{"compound": "Pt6AgIn", "space_group": "P4/mmm", "system": "Mg_Ag center, 1-in-4 replacement", "method": "SevenNet-0 (machine-learned potential)", "substitution energy [eV]": -2.4}
{"compound": "YIrO4", "space_group": "P21/c", "system": "N substituting for O (site 1 of 4), 1 in 32", "method": "MACE-MPA-0 (machine-learned potential)", "substitution energy [eV]": 4.2}
{"compound": "Ca4Zr3TaN8", "space_group": "R-3m", "system": "As_N center (next to 3 Ca and 3 Zr), 1-in-16 replacement", "method": "PBEsol", "substitution energy [eV]": 4.0}
{"compound": "ordered Sc1.5Al0.5N", "space_group": "P63/mmc", "system": "B_N center, 1-in-16 replacement", "method": "r2SCAN", "substitution energy [eV]": 4.9}
{"compound": "ordered Hg0.5Zn0.5Te", "space_group": "P63mc", "system": "Al_Zn center, 1-in-8 replacement", "method": "MACE-MPA-0 (machine-learned potential)", "substitution energy [eV]": 0.5}
{"compound": "La6Sb2AsTe3", "space_group": "P-1", "system": "K_La center (next to 2 As, 1 Sb and 3 Te), 1-in-18 replacement", "method": "HSE06", "substitution energy [eV]": 1.6}
{"compound": "WP2", "space_group": "Cmc21", "system": "Rh substituting for W, 1 in 12", "method": "PBEsol", "substitution energy [eV]": 0.7}
{"compound": "BaCaZnIn", "space_group": "F-43m", "system": "Na_Ca center, 1-in-8 replacement", "method": "PET-OMat-S (machine-learned potential)", "substitution energy [eV]": 0.7}
{"compound": "KLiCu2Br4", "space_group": "I222", "system": "Mg substituting for Li, 1 in 4", "method": "HSE06", "remark": "doubtful: it includes the strain energy of another functional's geometry", "substitution energy [eV]": 2.5}
{"compound": "Na5CuO2S", "space_group": "P4/mmm", "system": "Ag_Cu center, 1-in-4 replacement", "method": "PBEsol", "substitution energy [eV]": 0.7}
{"compound": "BaAu2AlSn", "space_group": "Cmme", "system": "Si_Sn center, 1-in-6 replacement", "method": "PBEsol", "substitution energy [eV]": 0.6}
{"compound": "Ba2LaNbO6", "space_group": "C2/m", "system": "Ag substituting for Nb, 1 in 4", "method": "MACE-MPA-0 (machine-learned potential)", "substitution energy [eV]": 11.0}
{"compound": "MgTi4InC2", "space_group": "P-6m2", "system": "Au_Mg center, 1-in-4 replacement", "method": "PBEsol", "substitution energy [eV]": -1.0}
{"compound": "Cu2HgSnS4", "space_group": "I-42m", "system": "As substituting for Cu, 1 in 8", "method": "PET-OMAD-S (machine-learned potential)", "substitution energy [eV]": 2.2}
{"compound": "kesterite-type Cu2ZnGeTe4", "system": "Re_Cu center (site 2 of 2), 1-in-8 replacement", "method": "LDA", "remark": "doubtful: it includes the strain energy of another functional's geometry", "substitution energy [eV]": 3.1}
{"compound": "Co3NiSi2", "space_group": "Pmn21", "system": "Pd substituting for Co (site 2 of 3), 1 in 12", "method": "PBEsol", "substitution energy [eV]": 0.2}
{"compound": "In5Ga2P3Sb4", "space_group": "Cm", "system": "Si_In center (site 3 of 5), 1-in-15 replacement", "method": "PET-MAD-S 1.6 (machine-learned potential)", "substitution energy [eV]": 0.7}
{"compound": "ilmenite ZnSnO3", "system": "W_Zn center, 1-in-8 replacement", "method": "PBEsol", "substitution energy [eV]": 1.9}
{"compound": "Ti2TaZn6", "space_group": "P6/mmm", "system": "Ag_Zn center, 1-in-18 replacement", "method": "BEEF-vdW", "remark": "doubtful: it includes the strain energy of another functional's geometry", "substitution energy [eV]": 0.8}
{"compound": "Y4GaTeSe2", "space_group": "P2/m", "system": "Al_Ga center, 1-in-4 replacement", "method": "PBEsol", "substitution energy [eV]": 0.9}
{"compound": "CrPt6In", "space_group": "P4/mmm", "system": "Cu_Cr center, 1-in-4 replacement", "method": "r2SCAN", "substitution energy [eV]": 0.9}
{"compound": "CaMg2Cu2", "space_group": "I4/mmm", "system": "Zn_Cu center, 1-in-10 replacement", "method": "HSE06", "remark": "doubtful: it includes the strain energy of another functional's geometry", "substitution energy [eV]": -0.2}
{"compound": "CaPd2PAs", "space_group": "I4mm", "system": "Si_As center, 1-in-9 replacement", "method": "r²SCAN+SOC", "remark": "doubtful: it includes the strain energy of another functional's geometry", "substitution energy [eV]": -0.3}
{"compound": "Au6AgSn5", "space_group": "Pm", "system": "Mg substituting for Ag, 1 in 4", "method": "r2SCAN", "substitution energy [eV]": -1.2}
{"compound": "In3Ga2PSb4", "space_group": "R3m", "system": "Bi_Sb center (site 2 of 4), 1-in-16 replacement", "method": "r2SCAN", "substitution energy [eV]": 0.4}
{"compound": "CaScCuS3", "space_group": "Cmcm", "system": "Pb_Sc center, 1-in-6 replacement", "method": "r²SCAN+rVV10", "substitution energy [eV]": 5.5}
{"compound": "YSc6InN8", "space_group": "C2/m", "system": "O substituting for N (next to 4 Sc and 2 Y), 1 in 16", "method": "PBEsol", "substitution energy [eV]": -3.2}
{"compound": "CaTaAs2", "space_group": "R-3m", "system": "P_As center, 1-in-14 replacement", "method": "SevenNet-l3i5 (machine-learned potential)", "substitution energy [eV]": -0.7}
{"compound": "Rh4ZnGe2", "space_group": "P4/mmm", "system": "In substituting for Zn, 1 in 4", "method": "r²SCAN+rVV10", "remark": "doubtful: it includes the strain energy of another functional's geometry", "substitution energy [eV]": 1.1}
{"compound": "Sc3PtGa2Al3", "space_group": "P-62m", "system": "Mn_Sc center, 1-in-9 replacement", "method": "r²SCAN+rVV10", "substitution energy [eV]": 1.8}
{"compound": "MnPtPd2", "space_group": "P4/mmm", "system": "Co_Mn center, 1-in-8 replacement", "method": "r2SCAN", "substitution energy [eV]": 1.4}
{"compound": "hexagonal perovskite Ba5Nb4O15", "system": "In_Nb center (3-fold site), 1-in-4 replacement", "method": "AM05", "remark": "doubtful: it includes the strain energy of another functional's geometry", "substitution energy [eV]": 8.8}